{"compound": "AlInGa2S4Se2", "space_group": "P1", "system": "+2.4% uniaxial strain along [010]", "method": "DFT (PBEsol)", "lowest Γ-point phonon frequency excluding acoustic modes (imaginary reported as negative) [1/cm]": 39.63}
{"compound": "YScTe", "space_group": "P4/nmm", "method": "DFT (r2SCAN)", "volume [Å3/atom]": 25}
{"compound": "MgZn4Se2Te3", "space_group": "R3m", "system": "on the lattice of MgCd4Se2Te3", "method": "DFT (PBEsol)", "remark": "without LO-TO splitting", "highest phonon wavenumber at q = 0 (without LO–TO splitting) [1/cm]": 234}
{"compound": "RbNbSe3", "space_group": "Cmc21", "method": "DFT (PBEsol)", "lowest Γ-point phonon frequency excluding acoustic modes (imaginary reported as negative) [1/cm]": -27.85}